Computed values

Bi2PoSe2 (R3m), sheet, 2 layers; r²SCAN+rVV10; calculated minimum vertical band gap 0.415 eV
CsNa$_{5}$Bi$_{2}$ (P3m1), (11$\bar{2}$0)-oriented surface, 13.6-Å-thick slab; DFT-HSE06; calculated minimum vertical band gap 0.250 eV